r²SCAN gives Al5P3Sb2 (space group R3m) (remark: without LO-TO splitting) a highest Γ-point phonon frequency of 451 1/cm. rVV10 predicts that Cr2CP2 (space group R-3m, #166) (remark: without LO-TO splitting) has a highest Γ-point phonon frequency of 634 1/cm. r²SCAN gives YCuSSe (space group P3m1) (remark: without LO-TO splitting) a highest Γ-point phonon frequency of 321 1/cm. HSE06 gives ordered Al0.25Ga0.75Se (space group C2, #5) (remark: without LO-TO splitting) a highest Γ-point phonon frequency of 387 1/cm. PBEsol predicts that Mn4Zn3GaPb4 (space group Amm2) (remark: not the ground state; without LO-TO splitting) has a highest Γ-point phonon frequency of 246 1/cm. PBEsol predicts that Zn2NiCo (space group P4/mmm, #123) (remark: without LO-TO splitting) has a highest Γ-point phonon frequency of 292 1/cm. SG4 gives NaCsPH (space group P3m1, #156) (at 2 GPa) (remark: without LO-TO splitting) a highest Γ-point phonon frequency of 2168 1/cm. SOGGA predicts that ZnLiKTe2 (space group I-4m2, #119) (remark: without LO-TO splitting) has a highest Γ-point phonon frequency of 353 1/cm. PBEsol predicts that ordered Sn0.8Ge0.2Te (space group I4, #79) (+2.25% shear strain between [100] and [001]) (remark: doubtful: the cells may differ in a second way, such as a distortion that only some of them made, so their differences needn't come from the stated change; without LO-TO splitting) has a highest Γ-point phonon frequency of 118 1/cm. PBEsol gives Ti2CoIr2CuGa2 (space group P-4m2) (remark: without LO-TO splitting) a highest Γ-point phonon frequency of 298 1/cm. r²SCAN predicts that Y5SbP4 (space group Immm) (+2.25% shear strain between [010] and [001]) (remark: without LO-TO splitting) has a highest Γ-point phonon frequency of 307 1/cm. PBEsol gives Zr5Ta (space group P-62m) (remark: without LO-TO splitting) a highest Γ-point phonon frequency of 199 1/cm. HSE06 gives ScZn2NO2 (space group Cmc21, #36) (on the lattice of Zn2GaNO2) (remark: without LO-TO splitting) a highest Γ-point phonon frequency of 676 1/cm. MACE-MPA-0+D3(BJ) (machine-learned potential) gives ThLiNSe (space group R-3m, #166) (+6.75% shear strain between [11-20] and [1-100]) (remark: without LO-TO splitting) a highest Γ-point phonon frequency of 552 1/cm. PBEsol gives AgKSbCl6 (space group C2, #5) (on the lattice of KAgBiCl6) (remark: without LO-TO splitting) a highest Γ-point phonon frequency of 243 1/cm. r²SCAN predicts that AuSrSb (space group P-6m2, #187) (-0.8% uniaxial strain along [11-20]) (remark: without LO-TO splitting) has a highest Γ-point phonon frequency of 153 1/cm. PET-MAD-S 1.6 (machine-learned potential) predicts that CuInAl3GaO8 (space group R3m) (-1% biaxial strain in the (0001) plane) (remark: without LO-TO splitting) has a highest Γ-point phonon frequency of 777 1/cm. PET-OMat-S (machine-learned potential) predicts that YIr2Zn (space group R3m) (remark: without LO-TO splitting) has a highest Γ-point phonon frequency of 216 1/cm. LDA predicts that CaSrSi (space group P42/mmc, #131) (remark: without LO-TO splitting) has a highest Γ-point phonon frequency of 232 1/cm. PBEsol gives Pb2CsF5 (space group I4/mmm, #139) (remark: without LO-TO splitting) a highest Γ-point phonon frequency of 314 1/cm. PET-OMat-S (machine-learned potential) predicts that CsF2 (space group I4/mmm, #139) (remark: doubtful: it relaxed to a cell whose proportions differ from the given one's by over 8%; without LO-TO splitting) has a highest Γ-point phonon frequency of 417 1/cm. PET-MAD-S 1.6 (machine-learned potential) predicts that Al7Ir (space group Cmmm, #65) (remark: without LO-TO splitting) has a highest Γ-point phonon frequency of 368 1/cm. PBEsol predicts that PtAu3 (space group C2/m) (remark: without LO-TO splitting) has a highest Γ-point phonon frequency of 169 1/cm. PBEsol predicts that ordered Mg0.25Cd0.25Zn0.5Te (space group R3m, #160) (remark: without LO-TO splitting) has a highest Γ-point phonon frequency of 274 1/cm. MACE-MPA-0 (machine-learned potential) gives Ga3BNP3 (space group Cm, #8) (on the lattice of Ga3BNAs3) (remark: without LO-TO splitting) a highest Γ-point phonon frequency of 630 1/cm. HSE06 gives Sr2SiF8 (space group C2/m, #12) (remark: without LO-TO splitting) a highest Γ-point phonon frequency of 816 1/cm. PET-MAD-S 1.6 (machine-learned potential) predicts that ScFrS2 (space group P63/mmc, #194) (remark: without LO-TO splitting) has a highest Γ-point phonon frequency of 361 1/cm. HSE06 gives TiSn (space group P63/mmc) (on the lattice of TiGe) (remark: without LO-TO splitting) a highest Γ-point phonon frequency of 374 1/cm. r²SCAN predicts that AgAlS2 (silver aluminum disulfide) (space group P-4m2, #115) (at 1.5 GPa) (remark: without LO-TO splitting) has a highest Γ-point phonon frequency of 478 1/cm. PBEsol gives Cu2GeS3 (space group Imm2) (-1.2% uniaxial strain along [001]) (remark: without LO-TO splitting) a highest Γ-point phonon frequency of 386 1/cm. HSE06 gives TiCo2Al2 (space group I4/mmm) (at 4 GPa) (remark: doubtful: it relaxed to a cell whose proportions differ from the given one's by over 8%; without LO-TO splitting) a highest Γ-point phonon frequency of 325 1/cm. HSE06 gives Mo2V3 (space group R-3m, #166) (-1.5% uniaxial strain along [0001]) (remark: without LO-TO splitting) a highest Γ-point phonon frequency of 286 1/cm.